Computed values

[LDA + Kubo-Greenwood on PBEsol geometries] Ta (#229), rhodium atoms randomly occupying tantalum lattice sites, defect-to-lattice-site ratio 12.0:100, frozen ions, orientationally averaged: ρ_res = 31.9 micro-ohm cm, ρ_res/c (c = defect concentration) = 2.7 μΩ cm per % of sites
[r2SCAN] non-crystalline In–Ga–Zn oxide with [In]:[Ga]:[Zn] = 1:4:1, O atom (bonded to 1 In, 1 Ga and 1 Zn at 1.82 to 2.10 Å), undefected host, quenched structure no. 7 (remark: such values missed their lab check; a learned potential made the glass): ¹⁷O NMR quadrupolar coupling parameter C_Q = 5.71 MHz, quadrupolar asymmetry = 0.36
[rev-vdW-DF2 on r²SCAN+rVV10 geometries] organosilicate glass (SiCOH) with CH2 as a quarter of its bridges (modelled as Si32C16O48H32), reaction Si-O + CH3OH → Si-OCH3 + H-O of one molecule with one Si-O bond, lowest found in a search over such bonds (remark: barely checked against measurements; the glass is a bond-switching model; probably about 0.2 eV too low, to judge by coupled cluster on molecules): ΔE‡ (relative to the separated gas molecule and glass) = 0.73 eV
[PBEsol on r²SCAN geometries] interstitial Zn in amorphous Y₂O₃, midgap Fermi level (remark: not checked against measurements; a learned potential made the glass): most stable charge state = 2 e
[r2SCAN] amorphous Ga2O3, O atom (bonded to 3 Ga; 2.73 Å from the defect) at an O vacancy (charge 0; the missing O was bonded to 3 Ga; nearest metals Ga at 1.6 Å, Ga at 1.7 Å, Ga at 1.8 Å, Ga at 3.2 Å and Ga at 3.4 Å) (remark: such values missed their lab check; a learned potential made the glass): ¹⁷O NMR quadrupolar coupling parameter C_Q = 5.53 MHz, quadrupolar asymmetry = 0.12
[r²SCAN+rVV10] Pca21 HfO₂ with Se replacing 1.56% of the anions, tetragonal-phase-mediated homogeneous ferroelectric switching, Hf₃₂O₆₃Se supercell, zero external stress (remark: this method missed its lab check; the tetragonal structure is no minimum here, so the path may pass by others; real films switch at far lower fields): intrinsic coercive field from the maximum slope of the switching path, forward = 16.3 MV/cm, theoretical intrinsic coercivity from the steepest slope of the polarization-reversal path, backward = 16.2 MV/cm
[r2SCAN] TiN (#225), Ti-site Be: Be Bader charge = 1.74 e, μ(Be) = 0 μ_B, V_rel = -2.7 Å^3, nearest Be–N separation = 1.76 Å
[HSE06 ΔSCF on r²SCAN+rVV10 geometries] GaN(101̄0) (clean surface), C atom (bonded to H, 2 C and Pt) of intact adsorbed Pt(MeCp)Me3, coverage 1.01 × 10¹⁴ cm⁻² (remark: not checked against measurements; partly dissociated, with a bond stretched by over 18%; at best metastable, as a reacted form is lower): core-level C 1s binding-energy shift (relative to C bonded to H, 2 C and Pt in gaseous Pt(MeCp)Me3, 1.43, 1.43 and 2.33 Å from its heavy neighbours) = -0.92 eV
[r2SCAN] amorphous In-Ga oxide (In:Ga = 1:1), O atom (bonded to 3 In; 2.95 Å from the defect) at an O vacancy (charge 0; the missing O was bonded to 1 In and 2 Ga; nearest metals In at 1.3 Å, Ga at 1.6 Å, In at 3.5 Å, Ga at 3.5 Å and Ga at 3.5 Å) (remark: such values missed their lab check; a learned potential made the glass; includes a lasting rearrangement of the glass): ¹⁷O NMR quadrupolar coupling parameter C_Q = 4.57 MHz, quadrupolar asymmetry = 0.33
[r²SCAN+rVV10] amorphous Si2N2O with 1.7 NH2, 3.4 OH and 3.4 NH per nm², etch step (*N)(*O)2Si(OH) + H2O(g) → (*N)(*O)Si(OH)2 + *OH (H2O breaking the Si-O back bond, with a neighbouring group of the surface as the proton's relay), at the Si that starts bonded to O at 1.62, O at 1.63, O at 1.63 and N at 1.71 Å, whose 1.63 Å bond breaks, 1.18 nm² cell (remark: its edge-sharing tetrahedra may be unusually reactive; one patch of a glass that a learned potential made; one site of one small amorphous model; the surface is metastable, as it has a lower form): ΔZPE_rxn (separated reactants → product) = 0.12 eV
[LC-ωPBE + transition-state theory with a kT/h prefactor] a C dangling bond (backed by three Si) near the interface of SiO2 on the polar faces of 4H-SiC, 0.8 Å into the 4H-SiC from interface 2, the C face, (000-1), of 4H-SiC against SiO2, total charge 0, reaction: C• + H2S → C-SH + H (remark: one path at one site in one model; the bonds that change differ from those named; not checked against measurements): log10 of the zero-point-energy-corrected forward reaction frequency in Hz (s⁻¹) at 125 °C = -13.1, log10 of the zero-point-energy-corrected forward reaction frequency in Hz (s⁻¹) at 400 °C = -2.2
[r2SCAN] non-crystalline In–Ga–Zn oxide with [In]:[Ga]:[Zn] = 2:1:3, O atom (bonded to 1 In and 2 Zn; to 2 In and 2 Zn without the defect; 2.39 Å from the defect) at an O vacancy holding two H (charge +2; as one H on metal and a hydroxyl; the missing O was bonded to 4 In; nearest metals In at 2.2 Å, In at 2.2 Å, In at 2.5 Å, Zn at 3.0 Å and In at 3.1 Å) (remark: not checked against measurements; a learned potential made the glass; includes a lasting rearrangement of the glass; without the cell's charged background, about 0.2 eV higher per unit of positive charge; with the core hole its sign may differ): initial-state ΔBE(O 1s) vs. the O mean in the defect-free film = 0.07 eV, change in the atom's initial-state O 1s binding energy on introducing the defect = 0.13 eV
[rev-vdW-DF2] α-In₂Se₃-structured In₂S₃ bilayer, back to back with the fourfold sides outermost, AbBcA BaCcB → AbBcA CbAaC sliding, compressive normal stress of 1 GPa across the layers, letters run bottom to top, capital letters denote anions (remark: not checked against measurements): C11 (2D, monolayer) = 78.2 N/m, C12 (2D, monolayer) = 28.0 N/m
[r2SCAN] Si on Ga's site with added H near the interface of Al2O3 on Al0.25Ga0.75N(0001), 3.4 Å into the Al0.25Ga0.75N from interface 1, the Ga face, (0001), of Al0.25Ga0.75N against Al2O3 (remark: one site in one model; shallow levels aren't counted; the passivant doesn't stay bonded at the defect): energetically favoured charge state with E_F at the top of the Al₀.₂₅Ga₀.₇₅N valence band = 2 e, stable defect charge state at E_F = E_C of Al₀.₂₅Ga₀.₇₅N = 0.00 e
[r²SCAN+rVV10] HfO₂:Sn (Pca2₁, Sn on 6.25% of cation sites), (001)-oriented film, ε = 0% (biaxial), one Hf₃₀Sn₂O₆₄ special quasirandom structure, monodomain, x1 along the long cell axis, x3 along P referenced to fluorite (remark: not checked against measurements): effective d33 of a film clamped by its substrate, along the film normal = -4.03 pm/V
[r2SCAN] a-In₂O₃, O atom (bonded to 4 In; 3.86 Å from the defect) at an O vacancy (charge +2; the missing O was bonded to 4 In; nearest metals In at 2.2 Å, In at 2.6 Å, In at 2.7 Å, In at 2.8 Å and In at 3.6 Å) (remark: such values missed their lab check; a learned potential made the glass; includes a lasting rearrangement of the glass): ¹⁷O NMR quadrupolar coupling parameter C_Q = -1.98 MHz, quadrupolar asymmetry = 0.50
[HSE06] zinc-blende CdTe, Cd-site Ge, minimum-energy configuration at every charge state (remark: not checked against measurements): defect level E(+2/+1) − E_v, hydrostatic strain with ΔV/V₀ = -1.5% = 0.516 eV, defect level E(+2/+1) − E_v, hydrostatic strain with ΔV/V₀ = +1.5% = 0.534 eV, Fermi level above E_V at which the stable charge state changes between +2 and +1, with -2% biaxial strain in the (001) plane = 0.461 eV, Fermi level above E_V at which the stable charge state changes between +2 and +1, with +2% biaxial strain in the (001) plane = 0.441 eV, ε(+2/+1) − E_VBM under [110] uniaxial stress at -1% strain = 0.482 eV, ε(+2/+1) − E_VBM under [110] uniaxial stress at +1% strain = 0.501 eV
[binary-encounter-Bethe (BEB) theory on G0W0 levels//ωB97X-D3(BJ)] gaseous InMe2(NSi2H6), name: (disilylamido)dimethylindium (remark: not checked against measurements): total electron impact ionisation cross-section at 10 eV = 0.0967 Å², total electron impact ionisation cross-section at 12 eV = 0.912 Å², total electron impact ionisation cross-section at 15 eV = 3.62 Å², total electron impact ionisation cross-section at 20 eV = 8.93 Å², total electron impact ionisation cross-section at 30 eV = 16.0 Å², total electron impact ionisation cross-section at 50 eV = 21.2 Å²
[PBEsol] layered hexagonal (held flat) AlN with Be on 16.7% of the cation sites and Zr on 16.7% of the cation sites, stress-free, one quasi-random Al32Be8Zr8N48 cell (remark: not checked against measurements): total energy difference with respect to the wurtzite phase = 135.2 meV per formula unit
[r²SCAN with HSE06 band edges] cubic TiSrO₃ (#221), Sr-site Re, optimal growth conditions for doping, Re at 0 eV and Sr at -4.79 eV on a chemical-potential scale where the pure elements are 0 (remark: not checked against measurements): defect formation energy ΔH_D,q (q = +4, E_F = E_V) = -7.24 eV, defect formation energy ΔH_D,q (q = +3, E_F = E_V) = -4.94 eV, defect formation energy ΔH_D,q (q = +2, E_F = E_V) = -2.46 eV, defect formation energy ΔH_D,q (q = +1, E_F = E_V) = 0.41 eV, ΔH_f (E_F = E_VBM + E_g/2) = -0.58 eV
[PBEsol ΔSCF on r²SCAN+rVV10 geometries] pristine W(110), N atom (bonded to 2 C and Si, and to W of the surface; one of 3 alike) of intact adsorbed SiH(NMe2)3, coverage 0.88 × 10¹⁴ cm⁻² (remark: its lab check passed, but had no case like this; at best metastable, as a reacted form is lower): N 1s core-level binding energy relative to E_F (calibrated against one experimental peak) = 399.42 eV
[r²SCAN on r²SCAN+rVV10 geometries] F-terminated amorphous HfO₂ (6.7 F nm⁻²), intact adsorbed HF, coverage 0.84 × 10¹⁴ cm⁻² (remark: one small patch, and a learned potential made the glass; the surface is metastable, as it has a lower form; at best metastable, as a reacted form is lower; a bond of the surface opens): change in the vacuum energy level from the adsorbate-free to the adsorbate-covered surface = 0.19 eV
[r²SCAN+rVV10] zinc-blende ZnS(110), with one H2S for each top Zn, a third of them split into SH and H, band of the scissor of SH2 bonded to Zn (2 modes per cell) at the reacting site after the step S-H* + HfCl4 → S-HfCl3* + HCl, 1.2 nm² cell (remark: not checked against measurements; the product may have lower forms): IR band intensity per simulation cell (electric field along the surface normal) = 0.3 km/mol
[r²SCAN ΔSCF on r²SCAN+rVV10 geometries] NiAl(110) (clean surface), C atom (in a molecule with no bond to the surface; bonded to 3 C and Pt) of intact adsorbed Pt(MeCp)Me3, coverage 1.08 × 10¹⁴ cm⁻² (remark: its lab check passed, but had no case like this; a charge-transfer final state, so the main line may lie higher): C 1s core-level binding energy relative to E_F (calibrated against one experimental peak) = 285.01 eV
[TASK on r²SCAN geometries] SiGe (F-43m) at 6.25% Se occupancy of the Si site (1.5×10²¹ Se atoms per cm³), ordered alloy, neutral dopants in a periodic supercell, undoped r2SCAN lattice parameters, -43m site symmetry, without SOC (remark: not checked against measurements; its carriers are neither clearly free nor bound): calculated E_LUMO − E_HOMO of the doped cell over the sampled k-points = 0.067 eV
[ωB97M-V//ωB97X-D3(BJ)] reaction SbCl₂(NiPr₂)⁺(g) → SbCl(NiPr₂)(g) + Cl⁺(g) (remark: not checked against measurements; the ion is at best metastable): ΔE_diss(0 K) = 8.73 eV
[HSE06 on r²SCAN geometries] C (#227), nitrogen interstitial at the Lomer edge dislocation, Burgers vector 1/2⟨110⟩, line along ⟨110⟩, glide plane (001), core structure: 5/7 ring, one defect per 10.1 Å of line (remark: not checked against measurements; the crystal between the cell's cores is strongly sheared): ground-state charge of the core-segregated defect with E_F at the middle of the band gap = -1 e, most stable charge state in the bulk with the Fermi level at mid-gap = 0.00 e, charge transition level ε(+1/0) at the dislocation core, relative to the bulk VBM = 0.23 eV, charge transition level ε(0/-1) at the dislocation core, relative to the bulk VBM = 2.15 eV, (+1/0) transition level above the bulk valence band maximum for the defect in bulk material = 0.69 eV, (0/-1) transition level above the bulk valence band maximum for the defect in bulk material = 4.01 eV
[harmonic transition-state theory on r²SCAN+rVV10//rev-vdW-DF2] reaction CN* → C* + N* on Ru/Si-terminated CsCl-type RuSi(110) precovered with 14.4 Si per nm², 0.97 nm² surface supercell (remark: the same calculation in rev-vdW-DF2 missed its lab check on clean surfaces' barriers; the surface itself rearranges; only an estimate, as no saddle converged): log10 of the site-normalized backward rate constant in s⁻¹ at unit coverages, 300 °C = -9.1
[PW6B95-D3(BJ)//ωB97X-D3(BJ)] gas-phase formation of ReClF₅ and TiCl₃F from ReF₆ and TiCl₄ via ligand exchange (remark: not checked against measurements; strong spin-orbit coupling is left out): doublet-path TS enthalpy at 298 K, elementary step 2 of 2, from separated reactants = 43.6 kJ mol⁻¹
[ωB97X-D3(BJ)] the gas-phase ligand exchange AlH(C2H5)(CH3) + Zn(C2H5)2 → AlH(C2H5)2 + Zn(C2H5)(CH3): Al–C bond distance (reacting bond, first reactant) = 1.95 Å, Mayer bond order of the reacting Al-C bond in the first reactant = 1.08, q_Hirshfeld(Al) in the first reactant = 0.55 e, R_Zn–C (reacting bond in reactant 2) = 1.96 Å, MBO(Zn–C) for the reacting bond in the second reactant = 0.97, net atomic charge of Zn in the second reactant from Hirshfeld analysis = 0.48 e
[r²SCAN+rVV10] Ge(111), with one H on each top Ge atom, etch step Cl2(g) → Cl (on a further Ge) + Cl (on a further Ge), with the surface's Ge-Ge and Ge-Ge parted, and Ge-H formed (the first reaction of Cl2 near the Ge-Ge back bond of (*Ge)GeCl3; once the site has reacted with 2 HCl), 1.25 nm² cell (remark: its k-points omit Γ, so the gap may be too wide): highest occupied level of the slab relative to the vacuum level before reaction = -5.42 eV, lowest unoccupied orbital energy of the initial slab on the absolute vacuum scale = -4.38 eV
[LAK on r²SCAN geometries] amorphous ternary oxide containing indium and gallium in a mole ratio of 1 to 2, Ga atom (bonded to 4 O; 3.66 Å from the defect) at an O vacancy (charge +2; the missing O was bonded to 3 Ga; nearest metals Ga at 2.2 Å, Ga at 2.6 Å, Ga at 2.6 Å, Ga at 3.1 Å and Ga at 3.2 Å) (remark: such values missed their lab check; a learned potential made the glass; includes a lasting rearrangement of the glass): ⁷¹Ga C_Q = 33.1 MHz